{"compound": "gas-phase ligand exchange between Hf(CH3O)4 and Si2H6 to form HfH(CH3O)3 and CH3OSiH2SiH3", "method": "transition-state theory with Eckart tunneling on PBE0-D3(BJ)//ωB97X-D3(BJ)", "remark": "not checked against measurements", "log₁₀[k∞(100 °C)/(cm³ molec⁻¹ s⁻¹)]": -20.1, "log₁₀[k∞(200 °C)/(cm³ molec⁻¹ s⁻¹)]": -18.0, "log₁₀[k∞(300 °C)/(cm³ molec⁻¹ s⁻¹)]": -17.1, "log₁₀[k∞(400 °C)/(cm³ molec⁻¹ s⁻¹)]": -16.5}